With RPBE ΔSCF on r2SCAN+rVV10 geometries, we obtain for a surface Mo atom (bonded to 10 Mo, and to 2 C and O of the adsorbate; 0.2 Å above the adsorbate-free surface's top heavy atom) beside the adsorbed product of the step CCTBA → CO* + C11H10Co2O5* (CCTBA dissociates at its Co-C bond) on bare Mo(110) slab (coverage = 0.89/nm2) (remark: its lab check passed, but had no case like this; the product may have lower forms) an E_B(Mo 3d5/2) (E_F = 0, calibrated to one experimental line) of 227.90 eV and a ΔBE(Mo 3d5/2) vs. the substrate peak of 0.00 eV.